monoclinic hafnium dioxide, tungsten at the hafnium position, μ_tot(q = +2) = 0 μB, μ_tot(q = +1) = 1 μB
functional: HISS
configuration coordinate displacement ΔQ for the +2/+1 transition: 1.59 amu^½ Å
maximum displacement of any atom between the q = +2 and q = +1 geometries: 0.12 Å